amorphous-phase Ta$_{36}$Al$_{24}$C$_{40}$, quenched from the melt
functional: LDA on PBEsol geometries
remark: some light atoms bonded to each other; a learned potential made the glass
density of states at the Fermi level: 0.34 states/(eV atom)

AlCu$_{3}$ (Pmmn), freestanding [100]-oriented nanowire, 0.47 nm in diameter,, 6-atom periodic unit of composition Al$_{2}$Cu$_{4}$, a shorter than b
functional: RPBE on rescaled r²SCAN geometries
density of states at the Fermi level: 0.461 states/(eV atom)